First-principles data

Formula  Symmetry  Functional  Result
Rb2MnHf2Se6 (rubidium manganese hafnium selenide)  C2/m, monoclinic  r²SCAN+rVV10  m*h,b 1.6 mₑ; hole mass along the a-axis 2.1 mₑ; hole effective mass perpendicular to the ab plane 26 mₑ
CsGaS3  P21/c  r²SCAN+rVV10  hole eff. mass (3° from bc-plane normal) 1.9 mₑ; m*h,b 3.5 mₑ; hole effective mass mh* at 3° from [001] 4.5 mₑ
PbMgSi2O6  C2/c  r2SCAN  hole mass 25° off the ab-plane normal 0.80 mₑ; effective hole mass mh parallel to [10−1] 3.0 mₑ; m*h,b 10 mₑ
K2Mn(SO4)F3  Pbcn, orthorhombic  r²SCAN+U  mh* (∥ c) 2.4 mₑ; m*h,b 35 mₑ